HSE06 run on Sr3MoO6 in R-3, La substituting for Sr, 1 in 12 finished: calculated widest gap near the Fermi level = 2.492 eV, calculated gap between filled and empty levels = 1.464 eV, net spin moment of the cell = 1 μB, largest spin moment on one atom = 0.580 μB
r2SCAN run on W₂B in I4/mcm, tetragonal, (101)-oriented surface, 3.6 Å film finished: mean distance to the nearest neighbour = 2.181 Å, distance between the film's outermost nuclei = 2.107 Å, shortest distance between two atoms = 1.976 Å
r2SCAN run on InGa3P3Sb in Cm finished: volume = 23.7 Å³/atom
PBEsol run on Zn₂Co₂Ir₂TiZr in P-4m2, tetragonal, Na_Zr, 1 in 4 finished: substitution energy = 4.16 eV
HSE06 run on BiAgFr₂Cl₆ in Fm-3m, cubic finished: calculated widest gap near the Fermi level = 2.885 eV, calculated gap between filled and empty levels = 2.885 eV
PBEsol+SOC run on U₂SbAsSe₂ in P2₁/m, monoclinic, (010)-oriented surface, 8.0 Å film (remark: doubtful: differences from other cells or methods may come from unequal k-meshes, smearings or other settings) finished: net moment = 0.60 μB/atom
HSE06 run on Al₄CuRu in I4/mmm, tetragonal, Ag_Ru, 1 in 4 finished: density of states within about 0.4 eV of the Fermi level = 0.318 states/eV per atom
r2SCAN run on NiCo₂TiSi₅ in P3m1, trigonal, neutral Va_Ni, 36-atom cell finished: mean outward shift of the defect site's first shell of neighbours = -0.035 Å, largest shift of a host atom = 0.224 Å
r2SCAN run on Ag₄PdCa₅ in P4/mmm, tetragonal finished: volume = 24.2 Å³/atom
HSE06 run on BiCuCaBaO₅ in P4mm, tetragonal, La_Ca, 1 in 4 finished: net spin moment of the cell = 1 μB, largest spin moment on one atom = 0.743 μB
r2SCAN run on In₂Al₂PAsSb₂ in Amm2, orthorhombic finished: mean electron mass = 0.13 m_e
HSE03 run on Ti2AlC MAX phase in P63/mmc finished: density of states within about 0.4 eV of the Fermi level = 0.294 states/eV per atom
PBEsol run on Ga₅InP₂As₄ in Pm, monoclinic finished: calculated band gap = 0.46 eV
r2SCAN run on Ru₂MgGe₂ in I4/mmm, tetragonal, (100)-oriented surface, 8.4 Å film finished: density of states within about 0.2 eV of the Fermi level = 0.467 states/eV per atom
r²SCAN+SOC run on Nb2RuTe4 in C2/m, (110) surface, 10.6 Å film (remark: doubtful: it includes the strain energy of another functional's geometry) finished: surface energy = 0.67 J/m2
HISS run on Zn₄RhIrSi₂ in P-6m2, hexagonal, (11-20)-oriented surface, 8.1 Å film (remark: doubtful: it includes the strain energy of another functional's geometry) finished: surface energy = 1.57 J/m2
vdW-DF-C09 run on Cu₂VNbGe₄ in P4mm, tetragonal, neutral Va_Cu, 32-atom cell, from the pure elements (remark: doubtful: it includes the strain energy of another functional's geometry) finished: defect formation energy = 0.72 eV
PBEsol run on MgCa₂Sr₂ in I4/mmm, tetragonal, (110)-oriented surface, 14.7 Å film finished: density of states within about 0.2 eV of the Fermi level = 1.181 states/eV per atom
r2SCAN run on Al₅Ga₂InP₈ in Pm, monoclinic, B_Al (site 3 of 5), 1 in 10 finished: lattice constant a = 6.341 Å, lattice constant b = 3.851 Å, lattice constant c = 13.38 Å, mean distance from the doped site to its 4 nearest neighbours = 2.081 Å, change in volume per atom = -3.093 %
PET-OMat-S (machine-learned potential) run on Zn₆Ag₃Au₂ in C2/m, monoclinic, (001)-oriented surface, 10.0 Å film finished: surface energy = 0.68 J/m2
PBEsol run on MgTiCu4In2 in P4/mmm finished: density of states within about 0.4 eV of the Fermi level = 0.354 states/eV per atom
PBEsol run on FeHfP in Pnma, orthorhombic, (100)-oriented surface, 9.3 Å film finished: work function = 4.80 eV
HSE06 run on Zn₄HgS₅ in I-4, tetragonal, neutral Hg_S (next to 4 Zn), 30-atom cell, from the pure elements (remark: doubtful: it includes the strain energy of another functional's geometry) finished: defect formation energy = 5.45 eV
MS0 run on GaSc₂Te in Cmcm, orthorhombic, (110)-oriented surface, 8.0 Å film finished: work function = 3.08 eV